Computed values

According to r²SCAN, InLa2Pd4Si3 (P-4m2) has a lanthanum 5d density of states at the Fermi energy per eV per lanthanum atom of 0.81, a lanthanum 4f density of states at the Fermi energy per eV per lanthanum atom of 0.079, a palladium 4d density of states at the Fermi energy per eV per palladium atom of 0.28, an indium 5s density of states at the Fermi energy per eV per indium atom of 0.042, an indium 5p density of states at the Fermi energy per eV per indium atom of 0.50 and a silicon 3p density of states at the Fermi energy per eV per silicon atom of 0.52.